monoclinic HfO2 (P21/c), Zr on Hf's site next to interstitial Cu, charge 0, spin 1/2, about C1 symmetry by DD-PBE0 on HSE06 geometries (remark: this charge is never the stable one) => total copper spin population 0.24 electrons, total hafnium spin population 0.17 electrons, total oxygen spin population 0.33 electrons, total zirconium spin population 0.25 electrons